{"compound": "ordered Sn₀.₅GeSi₀.₅Pb", "space_group": "Cm", "method": "r²SCAN", "volumetric mass density [g cm⁻³]": 6.550, "average nearest-neighbor distance [Å]": 2.562, "unit-cell parameter a [Å]": 14.56, "unit-cell parameter b [Å]": 4.317, "cell parameter along the c axis [Å]": 6.293, "β angle of the conventional unit cell [°]": 115.1}
{"compound": "Hf2CoAu", "space_group": "P21/m", "system": "(001) surface, 12.2 Å film", "method": "GGA-PBEsol", "density of states N(E) averaged over approximately EF ± 0.2 eV [states/eV per atom]": 0.609}
{"compound": "anatase-type ZrO₂(110) surface", "system": "5.7 Å film", "experiment": "ZrO2 (monoclinic, P21/c): mean surface energy 3.4 J/m² (surface enthalpy, anhydrous surface, averaged over facets, calorimetry on nanoparticles)", "method": "DFT-LDA", "remark": "doubtful: it includes the strain energy of another functional's geometry", "γ_surf [J/m2]": 1.62}
{"compound": "ordered In₀.₇₅Ga₀.₁₂₅Al₀.₁₂₅N", "space_group": "P3m1", "system": "neutral Nᵢ center, 32-atom cell", "method": "r²SCAN", "maximum atomic displacement in the host lattice [Å]": 0.521}
{"compound": "ordered In₀.₂₅Al₀.₇₅As₀.₇₅Sb₀.₂₅(112̄0) surface", "space_group": "R3m", "system": "4.2 Å film", "method": "HSE", "average nearest-neighbor distance [Å]": 2.452, "z_max − z_min of the slab's atomic positions [Å]": 2.924, "separation of the closest pair of atoms [Å]": 2.387}
{"compound": "PbBiPO₅", "space_group": "P1̄", "method": "GGA-PBEsol", "reciprocal of the direction-averaged inverse hole effective mass [m_0]": 2.118}
{"compound": "Rb₂ReBr₆ (rubidium rhenium bromide)", "space_group": "Fm3̄m", "method": "HSE", "remark": "not the ground state", "theoretical band gap [eV]": 2.71}
{"compound": "Cu₂ZnGeTe₄", "space_group": "I4̄", "system": "Ni_Zn center, 1 in 4", "method": "PBEsol+DMFT", "max. long-lived d moment (PM state) [μ_B]": 0.468, "largest instantaneous d-electron local moment [μ_B]": 1.014}
{"compound": "Ti₂GaC (titanium gallium carbide)", "space_group": "R3̄m", "system": "(112̄0) surface, 7.6 Å film", "method": "PET-MAD-S 1.6 (machine-learned potential)", "γ_surf [J/m2]": 2.62}
{"compound": "AgSbO2", "space_group": "P21/m", "method": "r²SCAN", "isotropic aggregate VS [km/s]": 1.764, "Debye temperature from elastic constants [K]": 225.4}
{"compound": "Mn2PdNi3", "space_group": "P2/m", "method": "PBEsol+DMFT", "theoretical band gap [eV]": 0.00}
{"compound": "RbCaVI₆ (rubidium calcium vanadium iodide)", "space_group": "P312", "method": "PET-OMat-S (machine-learned potential)", "atomic volume [A^3/atom]": 47.0}